DFT results

AgCd2GaSe4 in I-42m, tetragonal | r2SCAN+rVV10 | specific heat at constant volume at 298 K: 0.266 J/(g K)
Ba2CaF6 in Immm, orthorhombic | DFT (r2SCAN) | specific heat at constant volume at 298 K: 0.480 J/(g K)
BaCuGdTe3 in Cmcm, orthorhombic | r2SCAN+rVV10 | specific heat at constant volume at 298 K: 0.198 J/(g K)
Ag2ScInO4 in P-3m1 | DFT (r2SCAN) | specific heat at constant volume at 298 K: 0.369 J/(g K)
IIn in Cmcm, orthorhombic | r2SCAN+rVV10 | specific heat at constant volume at 298 K: 0.205 J/(g K)
X2-Sc2SiO5 in C2/c | DFT (r2SCAN) | specific heat at constant volume at 298 K: 0.697 J/(g K)
CrO8Sc2Te in Cmmm, orthorhombic | DFT (r2SCAN) | specific heat at constant volume at 298 K: 0.552 J/(g K)
Ca3Al2N4 in Pnna | DFT (r2SCAN) | specific heat at constant volume at 298 K: 0.726 J/(g K)
Ba3Se2Te in P-3m1, trigonal | r2SCAN+rVV10 | specific heat at constant volume at 298 K: 0.211 J/(g K)
F3SSr3 in R-3, rhombohedral | DFT (r2SCAN) | specific heat at constant volume at 298 K: 0.462 J/(g K)
MgCoSnO4 in Imma | r2SCAN+U | specific heat at constant volume at 298 K: 0.501 J/(g K)
Al4BaO7 in Pnma, orthorhombic | DFT (r2SCAN) | specific heat at constant volume at 298 K: 0.562 J/(g K)
AlCa2CrO5 in Ima2, orthorhombic | r2SCAN+U | specific heat at constant volume at 298 K: 0.699 J/(g K)
jeppeite (K2O13Ti6) | DFT (r2SCAN) | specific heat at constant volume at 298 K: 0.690 J/(g K)
Ba5Nb3O3F20 in P63/m | DFT (r2SCAN) | specific heat at constant volume at 298 K: 0.471 J/(g K)
SrZnNi(PO4)2 in P-1 | r2SCAN+U | specific heat at constant volume at 298 K: 0.551 J/(g K)